DFT results

OFR2 predicts that the point defect Ni_{Co} in cubic MgLa4Co in F-43m, No. 216 (1 of 4 replaced) has a density of states within about 0.4 eV of the Fermi level of 1.171 states/eV per atom.